DFT results

Calculations on interstitially incorporated Mn in amorphous Si₃N₄ (mean of per-cell minimum-energy sites) with HSE06 on r2SCAN geometries (remark: not checked against measurements; a learned potential made the glass; the guest binds to a flaw of the glass in some cells; charge or spin leaves the guest in some cells; inside a band) yield a transition level ε(2+/3+) measured from the VBM of -0.03 eV.
Calculations on an O atom (in O2Ru; bonded to Ru, and to Si of the surface) of reacted RuO4 (split into O2Ru (on Si) and 2 × O (on Si)) on (2×1)-reconstructed Si(100) surface with each dimer atom capped by one F (adsorbed at an areal density of 0.85/nm²) with r2SCAN ΔSCF on r2SCAN+rVV10 geometries (remark: its lab check passed, but had no case like this; other products may be lower; less sure, as electrons probably drifted into a level that the hole pulls down) yield an O 1s core-level binding energy (CLBE, from the surface's pre-adsorption vacuum level, aligned to one measured peak) of 537.00 eV.
With HSE06 ΔSCF on r2SCAN+rVV10 geometries, we obtain for a B atom (bonded to 3 H, and to O of the surface) of intact adsorbed BH3 on amorphous HfO₂ with 6.7 OH groups/nm² (adsorbed at an areal density of 0.84/nm²) (remark: its lab check passed, but had no case like this; one small patch, and a learned potential made the glass) a B 1s core-level binding energy (CLBE, from the surface's pre-adsorption vacuum level, aligned to one measured peak) of 193.88 eV.
With r2SCAN on HSE06 geometries, we obtain for the (Ti_Al–Hᵢ) defect complex in AlN (charge -2, spin 1, about Cs symmetry, nucleus: Al with 4 N at 1.85 to 1.90 Å, 3.13 Å from the atom with the most spin) (remark: the isotropic part lacks core polarization) an isotropic ²⁷Al HFCC of 7.97 MHz and a ²⁷Al anisotropic hyperfine constant b (A∥ = a + 2b) of 0.32 MHz.